Calculated properties

Ba4SrMg3Si4 (space group Pm, #6) was studied in MACE-MPA-0 (machine-learned potential), where its B0 equals 37 GPa. In3Te (space group P4/mmm, #123) was studied in r²SCAN+SOC, where its calculated energy band gap equals 0.0 eV. A neutral O vacancy (site 8 of 8) in Mg2CdZn5O8 (space group R3m) (48-atom cell, from the pure elements) was studied in HSE06 (remark: doubtful: it includes the strain energy of another functional's geometry), where its defect formation energy equals 1.8 eV. A tantalum-on-tungsten substitution (site 2 of 2) in NbW2MoS8 (space group Pmm2, #25) (substitution level 1/4) was studied in rev-vdW-DF2, where its unit-cell edge length a equals 3.233 Å, its cell length b equals 12.16 Å, its c equals 5.602 Å, its doped-site bond distance d_avg, averaged over the 6 nearest neighbours equals 2.453 Å and its relative change in volume per atom equals 1.179 %. Within rVV10, a sheet of Hf3Ti2Se10 (space group C2/m) (1 layer) is found to have a formation energy of -1.1 eV per atom. Within r2SCAN, a neutral vacant gallium site in Ca2Pd3Ga (space group R-3m, #166) (supercell size: 24 atoms) is found to have an average outward displacement of the defect's nearest neighbors of 0.036 Å and a maximum atomic displacement in the host lattice of 0.086 Å. Within HSE06, a neutral vacant platinum site in Ti2PtAl3 (space group Cmmm, #65) (vs. pure elements, 36 atoms/cell) (remark: doubtful: it includes the strain energy of another functional's geometry) is found to have a defect formation energy of 4.1 eV. CoCrAs2 (space group Pmn21, #31) was studied in HISS, where its magnetic moment per atom equals 0.9 μB/atom. Within r2SCAN, the (10-10) surface of SrLa2Cu6 (space group P6/mmm) (19.1 Å film) is found to have a vacuum work function of 3.3 eV. V substituting for W in WO3 (space group P4/nmm) (1 in 8) was studied in HSEsol, where its calculated max. energy gap near EF equals 2.125 eV and its calculated HOMO-LUMO gap equals 0.000 eV. In experiments on undoped WO3 (γ, monoclinic I), the band gap is 2.6 eV (298 K). Within r²SCAN+D3(BJ), the (11-20) surface of MgCuAs (space group P3m1) (8.2 Å film) is found to have a surface energy σ of 0.9 J/m². Within PBEsol, a (100)-oriented FeCo2Pt surface (space group I-4m2, #119) (7.2 Å slab) is found to have a surface energy σ of 2.7 J/m². Within r2SCAN, Sb3AsN4O4 (space group P1, #1) is found to have an isotropic aggregate VS of 1.804 km s⁻¹ and an elastic-constant Debye temperature TD of 225.8 K. a (001)-oriented IrPt surface (space group I41/amd, #141) (7.8 Å slab) was studied in HSE06, where its vacuum work function equals 5.7 eV. Within MACE-MPA-0 (machine-learned potential), a neutral vacant manganese site (next to 11 Mn and 1 Si) in Mn8Si (space group I4/mmm, #139) (27-atom host supercell, Mn-rich regime) is found to have a defect formation energy of 2.0 eV. Within HSE06, GdSbO4 (space group P2/c, #13) is found to have a calculated energy band gap of 4.3 eV.